Computed values

r²SCAN+rVV10 predicts that LaAuOSe (P21) has a La 5d PDOS per atom integrated over occupied states of 1.3, a lanthanum 5d band centre (filled states only, valence band top at zero) of -3.40 eV, a La 4f PDOS per atom integrated over occupied states of 0.2, a lanthanum 4f band centre (filled states only, valence band top at zero) of -2.62 eV, an Au 5d PDOS per atom integrated over occupied states of 9.6 and a gold 5d band centre (filled states only, valence band top at zero) of -3.54 eV.